Computed values

Calculations on Y3CBiN (space group P-3m1) with r²SCAN yield a colour CIELAB (L*) of 71, a colour CIELAB (a*) of 3, a colour CIELAB (b*) of 7 and a colour CIELAB (C*) of 8.
With r²SCAN, we obtain for SrCuNpO5 (space group P-1) a sizes of spin moments (with spin-orbit coupling, Cu) of 0.58 μB.